First-principles data

## IrCo5Ag2 (space group Amm2)
r²SCAN results
density of states within about 0.2 eV of the Fermi level: 0.694 states/eV per atom
spin polarisation near the Fermi level: -63.91 %
largest spin moment on one atom: 2.105 μB

## Mn2GaAl (space group P4/mmm)
DFT-LDA results
remark: doubtful: it includes the strain energy of another functional's geometry
formation energy: -0.14 eV per atom

## NiAs-type PtSn (space group P6_3/mmc)
AM05 results
elastic constant C13: 96.61 GPa
elastic constant C33: 301.3 GPa
elastic constant C44: 67.61 GPa
Poisson's ratio (Hill average): 0.373
longitudinal speed of sound in a polycrystal: 3.922 km/s
transverse speed of sound in a polycrystal: 1.767 km/s

## Y2CoPdC (space group P4/mmm)
HSE results
calculated band gap: 0.00 eV

## RhCo3Ni2Cu6 (space group I4/mmm)
GGA-PBEsol results
magnetic moment: 0.56 μB per atom

## BaSnTi2O6 (space group Cm)
r²SCAN results
density: 5.765 g/cm³
mean distance to the nearest neighbour: 1.990 Å
lattice constant a: 5.817 Å
lattice constant b: 5.670 Å
lattice constant c: 7.819 Å
β of the conventional cell: 90.00 °

## Ti3VS3Se5 (space group P3m1), uniaxial strain ε = +1.5% along [1-100]
BEEF-vdW results
density of states within about 0.4 eV of the Fermi level: 0.492 states/eV per atom
spin polarisation near the Fermi level: -3.14 %
largest spin moment on one atom: 1.077 μB

## C6H4BClF3PO2 (space group C2/c)
SevenNet-0+D3(BJ) (machine-learned potential) results
volume: 12.6 Å³ per atom

## Pt7Co (space group Fm-3m)
GGA-PBEsol results
elastic constant C44: 109.7 GPa
largest spin moment on one atom: 2.110 μB
Poisson's ratio (Hill average): 0.351
longitudinal speed of sound in a polycrystal: 4.440 km/s
transverse speed of sound in a polycrystal: 2.125 km/s
elastic Debye temperature: 291.0 K

## Zr4SnS10 (space group C2/m)
revPBE0 results
calculated band gap: 2.26 eV

## Si5C3 (space group P-4m2), on the lattice of Ge5C3
r²SCAN results
reflectance at 589 nm: 27.74 %
refractive index at 589 nm: 3.070
extinction coefficient at 589 nm: 0.655
refractive index at 193 nm: 1.478
extinction coefficient at 193 nm: 2.872

## NaInAs (space group C2/m)
MACE-MPA-0 (machine-learned potential) results
formation energy: -0.35 eV per atom